* orthorhombic Hf3Ni4Ge4 (space group Immm, #71), r2SCAN structure, axes a < b < c: HSE06 + Boltzmann transport with a constant relaxation time (remark: the same calculation in r2SCAN missed its lab check on Hall coefficients for a constant mean free path; so anisotropic that a polycrystal's value can lie far from the mean) weak-field ordinary Hall coefficient at 295 K with the magnetic field along the a axis 33.6 ×10⁻¹⁰ m³/C, ordinary RH at 295 K (H ∥ b, low-field limit, negative if electron-like) 0.369 ×10⁻¹⁰ m³/C, low-field ordinary Hall coefficient RH at 295 K for B ∥ c 43.9 ×10⁻¹⁰ m³/C, orientation-averaged normal Hall coefficient at 295 K (low field, negative for n-type conduction) 25.9 ×10⁻¹⁰ m³/C
* aqueous cleavage of the Si-N bond of Si(OH)2-NH in the ring Si(OH)2NH(SiH2NH)3 (a cluster model of silicon nitride) by HF with H3O⁺, 3 further explicit waters, etchant at 1 mol/L, its parts already together, associative path: ωB97M-V/SMD//B3LYP-D4 (remark: this method missed its lab check; ωB97M-V's Si-N barriers are far below those from measured etch rates) free energy of activation ΔG_act (25 °C, max. rise from reactants or any prior minimum) 27.5 kJ/mol, common logarithm of the transition-state theory (TST) rate per bond per second with 1 molar pre-associated etchant at 25 °C 8.0